First-principles data

Calculations on Rh(111) with one Rh atom 2.2 Å below the surface replaced by Ir with rev-vdW-DF2 (remark: this method missed its lab check on pure metals) yield a formation energy of substitutional Ir on the Rh site (referenced to the elemental solids) of -0.08 eV and a seg. energy (ref. like site at depth 4.3 Å, negative favors this site) of 0.00 eV. Calculations on hcp-Ru STGB (11-21)[1-100] with Pt solute (0.84 nm² per solute atom) with r²SCAN (remark: not checked against measurements; the host has moments that may be an artifact) yield a solute segregation energy at the fracture surface, lowest-energy site of both surfaces, relative to a substitutional site in bulk Ru (negative means attraction to the surface) of -0.87 eV. Calculations on a P4mm PbZr0.5Ti0.5O3(001) ferroelectric capacitor with LaO-terminated LaNiO3(001) top and bottom electrodes in short circuit (film of 17 cation planes with (Zr,Ti)O2 termination, ordered alloy, cubic perovskite LaNiO3 strained to match the film, sharp interfaces with a single domain) with spin-polarized r²SCAN+rVV10 on geometries relaxed without spin (remark: the same calculation in HSE06 missed its lab check; the electrode is strained by up to 5.1%; sensitive to spin; carriers spilled into the film in r2SCAN+rVV10, so barriers and fields reflect a pinned band edge, not the interface) yield a Φn (P pointing away from the interface) of 1.86 eV, a conduction-band offset from the electrode Fermi level (P toward the interface) of -0.10 eV, a hole injection barrier at the electrode from which the polarization points away of 0.98 eV and an EF − EV at the interface that the polarisation points towards of 2.94 eV. Calculations on the reaction Cu(P(CH3)3)(acac)* → Cu(P(CH3)3)* + acac* on Al-terminated θ-CuAl2(001) precovered with 8.2 O per nm² (1.83 nm² cell, acac: acetylacetonate) with r²SCAN+rVV10//rev-vdW-DF2 (remark: the same calculation in rev-vdW-DF2 missed its lab check on clean surfaces' barriers; the layer has a lower arrangement that the search missed; the saddle has no imaginary mode on a rigid slab; the surface itself rearranges; counts from the reactant's rearranged layer; the search may have missed a lower arrangement of the layer; any barrier to entering the layer is left out; the saddle is mainly another motion than the bond's breaking) yield a saddle-point energy with respect to the gaseous reactant of -4.25 eV.